Ag4Mg7Ca3 (space group C2/m)
functional: DFT (r2SCAN)
ΔE_f: -0.2 eV atom⁻¹

Ce3Rb4SbSe8 (space group R-3m)
functional: r²SCAN+rVV10
calculated E_gap: 0.9 eV

BiClF2 (space group Cmcm)
functional: r²SCAN+rVV10
distance to the convex hull: 14 meV atom⁻¹
cohesive energy: 3.58 eV atom⁻¹
density ρ: 6.91 g/cm3
ΔH_f (incl. SOC): -2.034 eV atom⁻¹

AgPd7Te2 (space group I4/mmm)
functional: DFT (r2SCAN)
ρλ figure of merit along the worst transport axis: 18.6 ×10⁻¹⁶ Ω m²